First-principles data

PET-OMAD-S (machine-learned potential) run on ordered GaP0.5As0.5 (P-4m2, #115), in the unit cell of In2PAs finished: softest optical mode frequency at q = 0 (negative if unstable) = 91.95 cm-1
DFT-PBE run on Cs4RuPtF12 (P-3m1, #164) finished: total magnetic moment per atom = 0.11 μB/atom
PW91 run on Ta2O5 (tantalum pentoxide) (Pmmn, #59) finished: hole effective mass (harmonic mean over directions) = 2.113 m_0
DFT (LDA) run on Cd4MnSe5 (R3m, #160), at p = 2 GPa finished: calculated electronic band gap = 0.00 eV
DFT-PBE run on BaCaZr2O6 (Pmm2, #25) finished: static dielectric constant κ = 40.7
DFT-PBE run on ScBiO2Te (I4mm), -3% biaxial strain in the (110) plane (remark: without LO-TO splitting) finished: highest optical phonon frequency at Γ = 501 cm-1
DFT-PBEsol run on W5Mo (Cmmm, #65), -3% [100] uniaxial strain, lateral dimensions fixed (remark: doubtful: the k-mesh, or the interpolation on it, may be too coarse) finished: N(E) within ~0.2 eV of EF = 0.506 states/eV per atom
DFT-PBEsol run on NiAs-type magnesium telluride (P63/mmc, #194), +1% equibiaxial strain in (10-10) (remark: without LO-TO splitting) finished: highest optical phonon frequency at Γ = 301 cm-1
DFT-PBE run on ScLuTi2O6 (P-3m1), at 5 GPa finished: total magnetic moment per atom = 0.10 μB/atom
DFT-PBEsol run on Ta2WC3 (C2/m, #12), +0.5% equibiaxial strain in (001) finished: N(E) within ~0.4 eV of EF = 0.363 states/eV per atom, energy relative to the unstrained structure = 1.088 meV/atom, direction-averaged in-plane stress σip (positive for tension) = 3.271 GPa
DFT-PBEsol run on B1 tantalum carbide finished: N(E) within ~0.2 eV of EF = 0.311 states/eV per atom, average band velocity magnitude at EF = 9.643 10⁵ m/s
MACE-MPA-0+D3(BJ) (machine-learned potential) run on InGaAl4N6 (P3m1) finished: volume per atom = 11.4 Å3/atom
PET-OMat-S (machine-learned potential) run on Pt2CdSe3 (P-3m1) finished: elastic stiffness c44 = 20.26 GPa, VRH Poisson's ratio = 0.306, speed of sound (longitudinal, polycrystalline) = 3.058 km/s, transverse sound velocity vt of the polycrystalline aggregate = 1.617 km/s, Debye temperature from elastic constants = 192.7 K
MACE-MPA-0+D3(BJ) (machine-learned potential) run on ordered BiTe0.5Se0.5 (P3m1, #156), +0.75% equibiaxial strain in (0001) finished: volume per atom = 31.8 Å3/atom
DFT-PBEsol run on Sn2CdSeTe2 (P3m1, #156), in the unit cell of Sn2GeSeTe2 finished: incompressibility = 54 GPa
r2SCAN+rVV10 run on CSi9 (R3m, #160) finished: density of states at the Fermi level = 0.029 states/eV per atom